Calculated properties

[r²SCAN+U] GaCrF6 [R-3], at 600 K: frequency below which heat is carried in 100 nm grains (50%) = 94 cm-1, frequency below which heat is carried in 100 nm grains (90%) = 272 cm-1
[DFT-r2SCAN] paraelectric P2S6Sn2, at 300 K: frequency below which heat is carried in 100 nm grains (50%) = 30 cm-1, frequency below which heat is carried in 100 nm grains (90%) = 156 cm-1